DFT results

F at the (114)[1-10] Σ9 STGB of fcc Ir, taking the place of iridium atoms, 0.8 solute atoms per square nanometre by r2SCAN + Landauer transport (remark: this method missed its lab check on pure metals' clean boundaries; a lower structure may exist; may not be converged) → impurity-induced excess boundary resistance (resistance × area) 0.003 fΩ m², resistance-area product 0.553 fΩ m², average electron reflection coefficient 53.0 %, Landauer conductance divided by cross-sectional area 0.9596 ×10¹⁵ S/m²
C-doped Σ3 (110) twist grain boundary of bcc W, interstitial site, solute coverage 2.35 atoms/nm² by r2SCAN + Landauer transport (remark: this method missed its lab check on pure metals' clean boundaries; the functionals differ widely on the added resistance; may not be converged) → impurity-induced excess boundary resistance (resistance × area) -0.14 fΩ m², resistance-area product 1.37 fΩ m², average electron reflection coefficient 52.3 %, Landauer conductance divided by cross-sectional area 0.3828 ×10¹⁵ S/m²